- heterostructure of SiO2 on 4H-SiC with (11-20) substrate orientation, C atom (bonded to 4 Si at 1.81 to 1.91 Å; bonded to the added Si; 2.3 Å into the 4H-SiC from the interface) at Si on C's site (charge +2; 2.6 Å into the 4H-SiC from the interface) in a stack: HSE06 (remark: one small model of the interface; includes a wider rearrangement of the stack; atoms move off their sites) ground-state intrinsic atomic orbital (IAO) charge on the carbon atom -1.07 e